PBEsol on HSE06 geometries predicts that Hf on Si's site next to interstitial O in β-Si3N4 in P63/m (charge -1, spin 1/2, about C1 symmetry, nucleus: Hf with 4 N at 1.99 to 2.08 Å and 1 O at 2.04 Å, part of the defect, 2.04 Å from the atom with the most spin) (remark: this charge is never the stable one; the isotropic part lacks core polarization) has an A_iso(¹⁷⁷Hf) of -19.8 MHz and a dipolar ¹⁷⁷Hf hyperfine coupling constant T (A∥ = a_iso + 2T) of 1.97 MHz.
DD-PBE0 on HSE06 geometries predicts that a pair made of a Sc-for-Hf substitution and an Al-for-Hf substitution in monoclinic HfO2 (charge -1, spin 1/2, about C1 symmetry, nucleus: Hf with 7 O at 2.03 to 2.28 Å, 3.68 Å from the atom with the most spin) (remark: this charge is never the stable one; the isotropic part lacks core polarization) has an A_iso(¹⁷⁷Hf) of -3.08 MHz and a dipolar ¹⁷⁷Hf hyperfine coupling constant T (A∥ = a_iso + 2T) of 0.96 MHz.
DD-PBE0 on HSE06 geometries gives a pair made of an Y-for-Zr substitution and an Y-for-Zr substitution in HfZrO4 in Pc (polar orthorhombic phase, Hf and Zr in alternate (001) planes, charge -1, spin 1/2, about C1 symmetry, nucleus: Hf with 7 O at 2.05 to 2.21 Å, 2.17 Å from the atom with the most spin) (remark: this charge is never the stable one; the isotropic part lacks core polarization) an A_iso(¹⁷⁷Hf) of -18.9 MHz and a dipolar ¹⁷⁷Hf hyperfine coupling constant T (A∥ = a_iso + 2T) of 0.62 MHz.
PBEsol on HSE06 geometries gives a pair made of an O vacancy and a Hf-for-Al substitution in alpha-Al2O3 (charge 0, spin 1/2, about C1 symmetry, nucleus: Hf with 5 O at 2.02 to 2.34 Å, part of the defect and with the most spin) (remark: hardly checked against measurements for such a metal; the orbital term is left out, and may be large; the isotropic part lacks core polarization) an A_iso(¹⁷⁷Hf) of 6.99 MHz and a dipolar ¹⁷⁷Hf hyperfine coupling constant T (A∥ = a_iso + 2T) of -18.9 MHz.